{"formula": "cubic Ag18 K4 Te11", "sg": "Fm-3m", "xc": "r²SCAN+rVV10", "enthalpy of formation [eV per atom]": -0.35}
{"formula": "tetragonal Cr1 O4 Ru1", "sg": "I41md", "xc": "r²SCANh", "enthalpy of formation [eV per atom]": -1.70}
{"formula": "NiFe2O4", "sg": "Imma", "xc": "r²SCAN+U", "spin-spiral stabilization energy relative to the most stable collinear configuration [meV per magnetic atom]": 4.9, "turn angle per unit length of the magnetic spiral [° per nm]": 170, "spin-spiral period [Å]": 21}
{"formula": "CsCaP", "sg": "P4/nmm", "xc": "LAK", "enthalpy of formation [eV per atom]": -0.97}
{"formula": "Cd3IrO6", "sg": "R-3c", "xc": "r²SCAN", "enthalpy of formation [eV per atom]": -0.99}
{"formula": "MgMn2Zn", "sg": "P3m1", "xc": "r²SCAN", "ρ_calc [g/cc]": 5.17, "energy above the convex hull of competing phases [meV atom⁻¹]": 62, "cohesive energy of the solid [eV per atom]": 2.43, "electronic DOS g(EF) [per eV per atom]": 0.47}
{"formula": "monoclinic Ir1 La1 O5 Y1", "sg": "C2/m", "xc": "r²SCAN", "enthalpy of formation [eV per atom]": -2.65}
{"formula": "Cr3PoTe3", "sg": "Cm", "xc": "r²SCAN", "G-modulus [GPa]": 28, "Young's modulus E [GPa]": 70}
{"formula": "Li4Fe3CoAs4", "sg": "Pban", "xc": "r²SCAN", "V/N [Å³ per atom]": 15.4}
{"formula": "tetragonal Ag2 Cs1 F6", "sg": "P4/m", "xc": "r²SCAN", "ρ_calc [g/cc]": 4.79, "energy above the convex hull of competing phases [meV atom⁻¹]": 49, "cohesive energy of the solid [eV per atom]": 2.98, "electronic DOS g(EF) [per eV per atom]": 0.17}
{"formula": "rhombohedral F6 Li1 Sb1", "sg": "R-3", "xc": "HSE", "calculated smallest direct gap [eV]": 7.80}
{"formula": "rhombohedral Ir1 O6 W1", "sg": "R-3", "xc": "r²SCAN+U", "magnetic moment per atom [μB per atom]": 0.00}
{"formula": "tetragonal Co3 Ir4 Sb1", "sg": "P4/mmm", "xc": "r²SCAN", "magnetic moment per atom [μB per atom]": 0.43}
{"formula": "rhombohedral Co1 Sb2 Te5", "sg": "R-3m", "xc": "r²SCAN+rVV10", "V/N [Å³ per atom]": 28.2}
{"formula": "ScNbO4", "sg": "Pnc2", "xc": "r²SCAN+U", "V/N [Å³ per atom]": 11.7}
{"formula": "monoclinic B1 N1 O4", "sg": "P21/c", "xc": "r²SCAN+rVV10", "enthalpy of formation [eV per atom]": -1.16}
{"formula": "triclinic La2 S6 Ti1 W1", "sg": "P-1", "xc": "r²SCAN+rVV10", "ρ_calc [g/cc]": 5.58, "energy above the convex hull of competing phases [meV atom⁻¹]": 67, "cohesive energy of the solid [eV per atom]": 5.85, "electronic DOS g(EF) [per eV per atom]": 0.29}
{"formula": "triclinic Ni1 O5 Rh1 Sc1", "sg": "P-1", "xc": "r²SCAN+U", "magnetic moment per atom [μB per atom]": 0.00}
{"formula": "monoclinic Al2 S5 Zr1", "sg": "Cm", "xc": "r²SCAN+rVV10", "enthalpy of formation [eV per atom]": -1.41}
{"formula": "monoclinic F1 Mo1 Nb1 O5", "sg": "Pm", "xc": "r²SCAN+rVV10", "G-modulus [GPa]": 47.6, "Young's modulus E [GPa]": 113}
{"formula": "(110) tetragonal Cu1 Li1 N4 P2 surface", "sg": "I-4", "xc": "r²SCAN", "γ_surf [J/m^2]": 2.26}
{"formula": "Mg2C3", "sg": "Pnnm", "xc": "r²SCAN", "calculated smallest direct gap [eV]": 2.98}
{"formula": "triclinic Bi1 Cu2 In1 Te4", "sg": "P1", "xc": "r²SCAN+rVV10", "ρ_calc [g/cc]": 6.77, "energy above the convex hull of competing phases [meV atom⁻¹]": 22, "cohesive energy of the solid [eV per atom]": 3.17}
{"formula": "NbF", "sg": "Pmmn", "xc": "r²SCAN", "remark": "the magnetic order is undecided", "maximum on-site magnetic moment [Bohr magnetons]": 0.07, "magnetisation μ0M [T]": 0.06, "magnitude of the spin polarisation of the Fermi-level density of states [%]": 5, "energy of the lowest non-ferromagnetic order relative to the ferromagnetic state [meV per magnetic atom]": 2}